Computed values

* Cu [Fm-3m], cobalt impurity atom on the (100) facet, unreconstructed vicinal (9 -1 1) surface, steps along [011], terrace width 11.4 Å, one Co per 7.6 Å of step length, Co substituting for a surface-layer Cu atom in the middle of the terrace: LDA on rescaled PBEsol geometries magnetic moment of Co 1.4 μB